Calculated properties

According to r²SCAN, Ga4P3As in Amm2 has a volume of 20.8 Å³/atom. According to r²SCAN, PbSSeSn in No. 160 (2 GPa) has a lowest optical phonon at the zone centre (negative if imaginary) of 19.82 cm⁻¹. According to r²SCAN, AlCa3O in No. 221 has a lattice constant a of 4.824 Å, a density of 2.414 g/cm³, a mean distance to the nearest neighbour of 2.612 Å, a shortest distance from O to its first shell of neighbours of 2.412 Å and a longest distance from O to its first shell of neighbours of 2.412 Å. According to Stillinger-Weber (force field), SSeTe4Zn6 in No. 23 (biaxially strained by -2.4% in the (010) plane) (remark: doubtful: it relaxed to a cell whose proportions differ from the given one's by over 8%; without LO-TO splitting) has a top optical phonon of 396 cm-1.